First-principles data

bare Ru(0001), surface Ru atom (bonded to H and 9 Ru, and to C of the adsorbate; level with the adsorbate-free surface's top heavy atom; one of 4 alike) beside the adsorbed product of the step ZnEt* → Zn* + Et* (earlier: ZnEt2 dissociates at its bond to Et), coverage 0.99 per nm² | r2SCAN+rVV10 (remark: the product may have lower forms) | internuclear distance of the ruthenium-hydrogen bond 1.95 angstrom | smallest bonded Ru–Ru distance 2.57 angstrom | max. Ru-Ru bond distance 2.76 angstrom | Ru–C bond length to the adsorbate 2.38 angstrom
RuAl(110) (clean surface), surface Ru atom (bonded to H, 6 Al and 4 Ru; level with the adsorbate-free surface's top heavy atom; one of 2 alike) beside reacted SiH3Cl (split into SiH (on Ru), 2 × H (on Ru) and Cl (on Al and Ru)), coverage 1.00 per nm² | r2SCAN+rVV10 (remark: other products may be lower) | internuclear distance of the ruthenium-hydrogen bond 1.87 angstrom | length of the shortest ruthenium–aluminum bond 2.54 angstrom | maximum Ru–Al bond length 2.60 angstrom | smallest bonded Ru–Ru distance 2.94 angstrom | max. Ru-Ru bond distance 3.01 angstrom